- (101)-oriented defect stannite zinc thiogallate surface, 13.9-Å-thick slab: r²SCAN (remark: doubtful: it includes the strain energy of another functional's geometry) surface energy per unit area 0.63 J m-2
- (10-10)-oriented Li5Al4 surface (No. 164), 11.5-Å-thick slab: PBE+D3(BJ) (remark: doubtful: it includes the strain energy of another functional's geometry) surface energy per unit area 1.23 J m-2
- (0001)-oriented hcp zinc surface, 21.6-Å-thick slab: PET-OMat-S (machine-learned potential) surface energy per unit area 0.41 J m-2 [measured: surface energy = 0.4 J/m² (single crystal, (0001) face, 298 K, approximate value, cleavage)]
- (110)-oriented Ti2CN surface (No. 123), 8.6-Å-thick slab: PBE surface energy per unit area 1.35 J m-2
- Mo (Im-3m), (001) surface, 12.6 Å film: spline MEAM (force field) surface energy per unit area 2.88 J m-2 [measured: Mo (Im-3m): mean surface energy = 2.6 J/m²]
- (110)-oriented Ti2Ag surface (No. 139), 8.1-Å-thick slab: LDA surface energy per unit area 2.17 J m-2
- SnGe2SeTe2 (P3m1), (11-20) surface, 6.3 Å film: PET-OMAD-S (machine-learned potential) surface energy per unit area 0.47 J m-2
- (100)-oriented RuNi surface (No. 12), 16.7-Å-thick slab: PBEsol (remark: doubtful: it includes the strain energy of another functional's geometry) surface energy per unit area 2.65 J m-2
- (10-10)-oriented L11 PtAg surface (No. 166), 5.7-Å-thick slab: EAM (force field) surface energy per unit area 1.83 J m-2
- (010)-oriented IrPtSi2 surface (No. 11), 3.6-Å-thick slab: r²SCAN (remark: doubtful: it includes the strain energy of another functional's geometry) surface energy per unit area 1.49 J m-2
- (11-20)-oriented PbGe surface (No. 166), 5.1-Å-thick slab: PBE (remark: doubtful: it includes the strain energy of another functional's geometry) surface energy per unit area 0.29 J m-2
- (110)-oriented theta-alumina surface, 8.6-Å-thick slab: PBE+D3(BJ) (remark: doubtful: it includes the strain energy of another functional's geometry) surface energy per unit area 2.28 J m-2 [measured: Al2O3 (phase not stated): mean surface energy = 0.905 J/m² (face)]
- (11-20)-oriented In2GaAlP4 surface (No. 156), 8.1-Å-thick slab: PET-OMat-S (machine-learned potential) surface energy per unit area 0.55 J m-2
- (0001)-oriented h-magnesium oxide surface (No. 194), 12.7-Å-thick slab: MACE-MPA-0 (machine-learned potential) surface energy per unit area 0.76 J m-2 [measured: MgO (Fm-3m): mean surface energy = 1.04 J/m² (powder, heat of solution)]
- (0001)-oriented scandium oxide surface (No. 167), 9.6-Å-thick slab: r²SCAN surface energy per unit area 1.48 J m-2
- (11-20)-oriented Pb2TeS surface (No. 166), 10.9-Å-thick slab: r²SCAN surface energy per unit area 0.44 J m-2
- AlInO3 (R3c), (11-20) surface, 5.2 Å film: PBEsol surface energy per unit area 1.28 J m-2
- (10-10)-oriented RuCo surface (No. 164), 6.9-Å-thick slab: PBEsol (remark: doubtful: it includes the strain energy of another functional's geometry) surface energy per unit area 2.97 J m-2
- (010)-oriented Nb2W3 surface (No. 69), 4.5-Å-thick slab: PET-MAD-S 1.6 (machine-learned potential) surface energy per unit area 2.94 J m-2
- (110)-oriented zincblende magnesium selenide surface, 12.6-Å-thick slab: RPBE (remark: doubtful: it includes the strain energy of another functional's geometry) surface energy per unit area 0.37 J m-2
- (11-20)-oriented delafossite PdCoO2 surface (No. 166), 5.6-Å-thick slab: PET-OMAD-S (machine-learned potential) surface energy per unit area 1.70 J m-2
- (11-20)-oriented AgCuI2 surface (No. 156), 4.3-Å-thick slab: PBEsol surface energy per unit area 0.12 J m-2
- (001)-oriented CoAl2 surface (No. 139), 16.6-Å-thick slab: EAM (force field) surface energy per unit area 1.16 J m-2
- (11-20)-oriented In2PAs surface (No. 160), 6.4-Å-thick slab: PBE surface energy per unit area 0.54 J m-2
- (11-20)-oriented Mg2LaTaO6 surface (No. 148), 11.1-Å-thick slab: PBEsol surface energy per unit area 0.82 J m-2
- PbSnSe2 (R-3m), (11-20) surface, 8.7 Å film: optB88-vdW surface energy per unit area 0.38 J m-2
- (11-20)-oriented InBPSb surface (No. 156), 5.8-Å-thick slab: WC (remark: doubtful: it includes the strain energy of another functional's geometry) surface energy per unit area 0.61 J m-2
- (110)-oriented chalcopyrite silver gallium selenide surface, 8.4-Å-thick slab: r²SCAN surface energy per unit area 0.34 J m-2
- (100)-oriented Pt2GeSi surface (No. 51), 5.0-Å-thick slab: WC (remark: doubtful: it includes the strain energy of another functional's geometry) surface energy per unit area 0.95 J m-2
- (11-20)-oriented La2CoNi surface (No. 160), 4.0-Å-thick slab: PBEsol (remark: doubtful: it includes the strain energy of another functional's geometry) surface energy per unit area 1.29 J m-2
- (100)-oriented NaAlGe surface (No. 129), 10.5-Å-thick slab: MS2 (remark: doubtful: it includes the strain energy of another functional's geometry) surface energy per unit area 0.65 J m-2
- (001)-oriented rutile germanium dioxide surface, 5.8-Å-thick slab: PBE+D3(BJ) (remark: doubtful: it includes the strain energy of another functional's geometry) surface energy per unit area 1.50 J m-2